Calculated properties

With Boltzmann equation in PET-MAD, on a structure that the potential relaxed and DFT didn't, we obtain for Sr4SbAsO (P4/nmm, #129) (temperature: 300) a mode-averaged relative phonon linewidth ⟨Γ/ω⟩ (MLFF + BTE, 300 K) of 15.55 %. With r²SCAN, we obtain for Sc5Zr3N8 (R-3m, #166) an electron-phonon resistivity at room temperature along the direction of highest conductivity of 11.73 uOhm cm. With r2SCAN+rVV10, we obtain for a (100) slab of PbPr2Se4 (I-42d, #122) (remark: 4f levels left out) an IP of 5.08 eV. With Meep, on r2SCAN, we obtain for Mg2AgIn (Fm-3m, #225) a dense-line contrast of the mask of 95.7 % and a mask ΔBF between two pitches of 21.2 nm. With r2SCANh, we obtain for RbN3 (rubidium azide) (P4/mmm, #123) a theoretical band-gap energy of 5.01 eV. With r2SCAN with independent particles and HSE06's gap, at long wavelengths, we obtain for SrYScTe4 (P2/m, #10) a static birefringence Δn (IPA) of 0.269 and a long-wavelength refractive index (IPA) of 2.76. Calculations on TmZnAsO (P4/nmm, #129) with HSE (remark: without spin-orbit coupling) yield a smallest vertical energy difference, up to 5 eV, between the electron band and the next band near the conduction band edge in HSE06 of 0.06 eV. With r2SCAN+U, Reuss's bound at 300 K, we obtain for Na4Cu3FeO8 (R-3m, #166) a Reuss bound on the bulk modulus at room temperature calculated with r²SCAN+U of 116.6 GPa. With r²SCAN, we obtain for DyRhSi (Pnma) (remark: 4f levels left out) a theoretical band-gap energy of 0.00 eV. Calculations on InBi (Fm-3m) with r2SCAN+rVV10 yield a ρ of 8.94 g cm⁻³, a formation energy with respect to competing phases of 60 meV/atom, a cohesion energy of 2.58 eV/atom and a N(EF) of 0.61 per eV per atom. With r²SCAN, we obtain for Mg2CdZnSe4 (I-42m, #121) a formation enthalpy of -1.13 eV/atom. Calculations on PrGeO (R-3m, #166) with r²SCAN yield a formation enthalpy of -2.26 eV/atom.